r2SCAN+rVV10//rev-vdW-DF2 run on the reaction CH3CH2CH* → CH3CH2C* + H* on Rh(211) (remark: the same calculation in rev-vdW-DF2 missed its lab check; the slab's lower magnetic state isn't used) finished: activation barrier from the adsorbed reactant = 0.16 eV
r2SCAN with semicore states run on InGaZnO₄ in a low-density amorphous state at 5.24 g/cm³, Zn atom (bonded to 4 O at 1.96 to 2.12 Å), pristine structure from quench run 6 (remark: such values missed their lab check; a learned potential made the glass) finished: quadrupole coupling C_Q of ⁶⁷Zn = 10.2 MHz
DFT (r2SCAN) run on GaSb (#216), Sn solute atom at an Sb lattice site, coherent TB on (111),, rotational twin, charge state -1 (remark: not checked against measurements) finished: segregation energy (on the site nearest the fault plane, negative if bound, from the side of the polar fault on which the guest's energy is lower) = 0.013 eV, segregation energy (on the lowest site near the fault, negative if bound, from the side of the polar fault on which the guest's energy is lower) = 0.000 eV
PBE0-D3(BJ)/SMD//B3LYP-D4 with no outer waters and a literature proton hydration energy run on acid ionization of [TiCl(OH)₃(H₂O)₂] to [TiCl(OH)₄]⁻ and H⁺ with loss of H₂O in aqueous solution (remark: the same calculation in ωB97M-V/SMD missed its lab check; the method's mean absolute error on like measurements is 4.1 log units) finished: pKa at 25 °C = 3.6
ωB97M-V//ωB97X-D3(BJ) run on gaseous Co(NH2)2, name: diamidocobalt (remark: not checked against measurements; spin-contaminated) finished: vertical ionization energy = 8.34 eV
HSE06 on r2SCAN geometries run on amorphous phase of In-Ga-Zn-O with 10:1:1 cation stoichiometry, In atom (bonded to 6 O at 2.12 to 2.21 Å), pristine structure from quench run 3 (remark: such values missed their lab check, which had only other elements; a learned potential made the glass) finished: quadrupole coupling C_Q of ¹¹⁵In = 73 MHz
CCSD(T)//ωB97X-D3(BJ) run on the gas-phase dissociative electron attachment e⁻ + HfI4 → HfI3 + I⁻ (remark: not checked against measurements) finished: thermochemical threshold energy at 0 K = 0.72 eV
r2SCAN+rVV10 run on amorphous AlOF, reaction Al* + 3 F* + SiH4(g) → Al vacancy + AlHF2(g) + SiH3F(g) at a top Al atom (originally bonded to 4 F and 2 O), in a rebuilt form of the surface, 1.39 nm² cell (remark: this method missed its lab check on which materials etch; one site of one small amorphous model) finished: overall reaction energy per atom removed = 6.05 eV
hybrid DFT (HSE06) run on alpha-quartz GeO2 (P3121), Ga on Ge's site, with the pure elements as reservoirs (remark: not converged with the cell's size; not checked against measurements) finished: formation energy with Fermi level at valence band top (charge +3) = -2.17 eV
HISS run on Si vacancy with added 2 H near the interface of HfO2/SiO2 on Si0.75Ge0.25(001) strained to Si, 3.1 Å into Si₀.₇₅Ge₀.₂₅ from interface 1 (top (001) face of Si₀.₇₅Ge₀.₂₅, in contact with SiO₂) (remark: one site in one model; the defect moves or rebonds away from this site; an unsure charge correction; not checked against measurements) finished: passivation reaction energy (negative if exothermic) exchanging atoms with H2 molecules (Fermi level at mid-gap of Si0.75Ge0.25) = 1.34 eV
r2SCAN+rVV10 run on freestanding polar orthorhombic (Pmn2_1) HfO₂ (011) slab with 5 cation layers, indexed on a 3.4 × 5.1 × 3.8 Å cell, with 1 × (OH⁻ added on the positive face and H⁺ added on the negative face) per 43 Å² cell, faces named by its polarization as cut (remark: not checked against measurements; the film left that phase as it relaxed, and what it became depends on the search) finished: mean bond length of O bound to 3 cations (at the polarization's positive face) = 2.14 Å, mean Bader charge of O bound to 3 cations (at the polarization's positive face) = -1.33 e, mean bond length of O bound to 4 cations (at the polarization's positive face) = 2.18 Å, mean Bader charge of O bound to 4 cations (at the polarization's positive face) = -1.34 e, mean bond length of OH bound to 2 cations (at the polarization's positive face) = 2.20 Å, mean Bader charge of OH bound to 2 cations (at the polarization's positive face) = -0.70 e
RPBE//rev-vdW-DF2 run on surface reaction CH₃CO(ads) + O(ads) → CH₂CO(ads) + OH(ads) on W(110) finished: activation barrier from the separately adsorbed reactants = 1.60 eV
r2SCAN ΔSCF run on BN (#216), point defect O_{N}, charge +1, atom: N with 4 B at 1.53 to 1.58 Å, 2.5 Å from the defect (remark: such values missed their lab check) finished: core-level N 1s binding-energy shift (relative to the perfect crystal) = 0.82 eV, initial-state part of the N 1s shift (relative to the perfect crystal) = 0.80 eV, final-state (screening) part of the N 1s shift (relative to the perfect crystal) = 0.02 eV
DFT (r2SCAN) run on amorphous HfO2 between TaN(001) electrodes with 4.8 more O per nm², Ta atom (bonded to 2 O at 2.01 to 2.05 Å and 5 N at 2.22 to 2.26 Å; in the electrode's outer plane) in a stack (remark: one small model of the interface; the stack has a lower, rebuilt form) finished: Bader charge of Ta (ground state) = 2.61 e
ωB97M-V//PBE0-D3(BJ) run on the gas-phase reaction [AlMe2(vinyl)]2 → 2 AlMe2(vinyl) (remark: not checked against measurements) finished: dissociation enthalpy at 298 K = 114.1 kJ/mol, Gibbs energy of reaction at 298 K and 1 bar = 48 kJ/mol, Gibbs energy of reaction at 500 K and 1 bar = 5 kJ/mol, Gibbs energy of reaction at 700 K and 1 bar = -35 kJ/mol
ωB97M-V//ωB97X-D3(BJ) run on dissociation of CCl₃O⁻ into COCl₂ and Cl⁻ in the gas phase, parent molecule: trichloromethoxy radical (remark: not checked against measurements) finished: dissociation energy at 0 K = 0.56 eV
TASK run on interstitial H near the interface of amorphous Al2O3 on amorphous SiO2, 2.1 Å into the amorphous Al2O3 from interface 1, bonded to 1 O at charge +1, bonded to 2 Al at charge -1 (remark: one site in one model; a metastable level in HSE06; its depth differs with its charge; the same calculation in HSE06 missed its lab check) finished: transition level above valence band of amorphous Al2O3 (+1/0) = 4.27 eV, transition level above valence band of amorphous Al2O3 (0/-1) = 1.05 eV
r2SCAN-D4//ωB97X-D3(BJ) run on gaseous WCl5(NHMe), name: pentachloro(methylamido)tungsten (remark: not checked against measurements; the ion is at best metastable) finished: adiabatic ionization energy = 8.71 eV
DFT (r2SCAN) run on amorphous phase of In-Ga-Zn-O with 1:2:1 cation stoichiometry, Zn atom (bonded to 4 O; 3.98 Å from the defect) at an O vacancy (charge +2; the missing O was bonded to 2 Ga and 1 Zn; nearest metals Zn at 2.2 Å, Ga at 2.3 Å, Ga at 2.6 Å, Zn at 3.3 Å and Zn at 3.5 Å) (remark: such values missed their lab check; a learned potential made the glass) finished: quadrupole coupling C_Q of ⁶⁷Zn = -19.6 MHz, field-gradient asymmetry η = 0.84
DFT (r2SCAN) run on amorphous In-Zn oxide (In:Zn = 5:1), O atom (bonded to 2 In and 1 Zn; to 3 In and 1 Zn without the defect; 3.23 Å from the defect) at interstitial H (charge +1; as a hydroxyl; nearest metals Zn at 2.2 Å, In at 2.5 Å, In at 2.5 Å, Zn at 2.7 Å and In at 2.8 Å) (remark: such values missed their lab check; a learned potential made the glass) finished: quadrupole coupling C_Q of ¹⁷O = 4.63 MHz, field-gradient asymmetry η = 0.52
HSE06 ΔSCF on r2SCAN+rVV10 geometries run on non-crystalline SiO₂ carrying 4.1 Si-CH₃ terminations per nm² of surface, O atom (in OH; bonded to H, and to C of the surface; accepting an H bond from O, donating an H bond to O) of reacted H2O2 (split into OH (on Si) and CH4O (with CH3 from the slab, with no bond to the surface)), areal coverage of 0.69 per square nanometer (remark: not checked against measurements; one small patch, and a learned potential made the glass; other products may be lower) finished: core-level O 1s binding-energy shift (relative to O bonded to H and O in gaseous H2O2) = -2.74 eV
r2SCAN-D4/SMD//B3LYP-D4 with no outer waters and a literature proton hydration energy run on aqueous half-reaction [PtCl3(OH)(H2O)2] + 2 e⁻ ⇌ [PtCl3(OH)]²⁻ + 2 H2O (remark: the same calculation in ωB97M-V/SMD missed its lab check; the method's mean absolute error on like measurements is 0.26 V) finished: standard reduction potential vs SHE = 0.65 V
transition-state theory on r2SCAN+rVV10 run on Mo(110) (clean surface), reaction [O]* + MoO2Cl2 → Cl* + [O]MoO2Cl* at a full inhibitor layer of CF3COOH (bound by CF3COOH → C2OF3* + O* + ½ H2; 3.9 per nm²), supercell area 1.54 nm², p_gas = 10 Pa (remark: not checked against measurements; the product can fall back, so it assumes a further step that takes 1 s; with estimated vibrations) finished: log10 of the net rate per site in s⁻¹, ignoring competing reactions (250 °C) = -12.0, log10 of the net rate per site in s⁻¹, ignoring competing reactions (400 °C) = -9.9, log10 of the net rate per site in s⁻¹, ignoring competing reactions (550 °C) = -10.5
r2SCAN on HSE06 geometries run on α-Al2O3 (R-3c), C on O's site, charge +1, spin 1/2, about C1 symmetry, nucleus: O with 4 Al at 1.83 to 1.99 Å, 2.51 Å from the atom with the most spin (remark: this charge is never the stable one; in a test radical the isotropic part was over 25% off the all-electron value) finished: isotropic ¹⁷O hyperfine coupling a = -25.0 MHz, axial ¹⁷O hyperfine coupling b (A∥ = a + 2b) = -10.7 MHz
ωB97X-D3(BJ) run on oxidative addition Ni(PF₃)₃(g) + H₂(g) → NiH₂(PF₃)₃(g) (remark: a species has a lower, rearranged form) finished: reaction entropy at 298 K and 1 bar = -126.9 J/(mol K), zero-point contribution to the reaction enthalpy = 14.8 kJ/mol
scalar-relativistic r2SCAN run on an isolated pair of neutral H and Zr atoms, lowest electronic state found, the interaction energy over the bare nuclei's repulsion (remark: not checked against measurements; r2SCAN's free Zr atom has a configuration that isn't the lowest in CCSD(T)) finished: screening function (1.5 Å apart) = -0.00473
ωB97X-D3(BJ) run on reactant complex of the gas-phase ligand exchange Rh(MeCp)(chd) + AlH3 → RhH(chd) + AlH2(MeCp), singlet; chd: 1,3-cyclohexadiene finished: Rh-C distance (bond that the reaction breaks) = 2.20 Å, Rh-C Mayer bond order (bond that the reaction breaks) = 1.91, Al-H distance (bond that the reaction breaks) = 1.60 Å, Al-H Mayer bond order (bond that the reaction breaks) = 0.93, Rh-H distance (bond that the reaction forms) = 3.41 Å, Rh-H Mayer bond order (bond that the reaction forms) = 0.03
PBE0-D3(BJ) run on gas-phase reaction ZnCl2 + HF → ZnFCl + HCl (remark: not checked against measurements; the saddle lies below the separated products; the barrier from the reactants' complex may be much higher) finished: activation enthalpy at 298 K (one step, from separated reactants) = 31.5 kJ/mol, activation entropy at 298 K and 1 bar (one step, from separated reactants) = -117 J/(mol K)
rev-vdW-DF2 run on the reaction CHCHCHCH* → CHCHCHC* + H* on Ru(0001) (remark: not checked against measurements) finished: reaction energy (each species adsorbed separately) = -0.36 eV
DFT (r2SCAN) run on amorphous phase of In-Ga-Zn-O with 5:1:3 cation stoichiometry, Ga atom (bonded to 5 O; 3.75 Å from the defect) at interstitial H (charge -1; as a hydroxyl; nearest metals Zn at 2.4 Å, In at 2.6 Å, In at 2.7 Å, In at 2.7 Å and In at 2.8 Å) (remark: such values missed their lab check; a learned potential made the glass; it may ionize in a larger cell; metals trap two of the electrons, and in HSE06 such forms are almost never as stable as charge +1) finished: quadrupole coupling C_Q of ⁷¹Ga = -25.4 MHz, field-gradient asymmetry η = 0.29
DFT-PBEsol run on coincidence interface of Cu(111) with W(110), heterointerface cell of 10:8 surface cells at 5.3°, W lattice strained to fit by -0.3% and -2.3% (remark: the same calculation in r2SCAN missed its lab check; an idealized interface) finished: work of adhesion = 4.01 J/m²
PBEsol ΔSCF on r2SCAN geometries run on monoclinic HfO2(010) between Mo(110) electrodes with 5.6 more O per nm², Mo atom (bonded to 14 Mo at 2.67 to 3.20 Å; 4.4 Å into the electrode from the electrode's outer plane) in a stack (remark: atoms' shifts narrowly missed their lab check; one small model of the interface) finished: core-level Mo 3d5/2 binding energy (from the Fermi level, calibrated to one measured line) = 228.18 eV, core-level Mo 3d binding-energy shift (relative to the mean line inside the electrode) = -0.01 eV, initial-state part of the Mo 3d shift (relative to the mean line inside the electrode) = -0.01 eV, final-state (screening) part of the Mo 3d shift (relative to the mean line inside the electrode) = 0.00 eV